Crystal  Space group  System  Theory  Remark  Result  measured
rhombohedral Ga₄AlN₂As₃  R3m  (112̄0) surface plane, 5.5 Å film  r²SCAN  -  EA 4.34 eV  -
α-Ga2O3  R-3c  V substituting for Ga, 1 in 16  DD-r2SCANH  doubtful  calculated widest band gap in the vicinity of the Fermi level 4.460 eV  undoped Ga2O3 (α, corundum, R-3c): band gap = 5.1 eV
orthorhombic ordered BaS₀.₂Se₀.₈  Immm  substitutional Cl impurity at the Se site (ClSe) (site 2 of 2), 1 in 20  HSE  -  calculated widest band gap in the vicinity of the Fermi level 2.838 eV; calculated HOMO-LUMO gap 0.000 eV  -
TbPo  Fm-3m  (110) surface, 9.0 Å film  GGA-PBEsol  -  mean nearest-neighbour (NN) spacing 3.124 Å; film thickness (nucleus to nucleus) 7.186 Å; shortest interatomic distance 3.065 Å  -
orthorhombic V₁₃Pd₃  Amm2  neutral vanadium vacancy (Vac_V) (site 4 of 7), 32-atom cell, V-rich  vdW-DF3-opt1  doubtful: it includes the strain energy of another functional's geometry  formation energy 2.91 eV  -
orthorhombic ZrMoO₄  Cmmm  neutral Mo vacancy (VMo), 24-atom cell, from the pure elements  HSE  doubtful: it includes the strain energy of another functional's geometry  formation energy 2.52 eV  -
CaSnO3  R-3  Ir substituting for Sn, 1 in 8  r²SCAN  doubtful: the run may have ended in a false, metastable or unconverged electronic or spin state  average distance from the dopant site to its 6 nearest neighbors 2.032 Å  -
tetragonal Ba₄Mg₃Ag  P4/mmm  (1 1 0) surface plane, 11.9 Å film  HSE  -  DOS within ~0.2 eV of E_F 0.814 states/eV per atom  -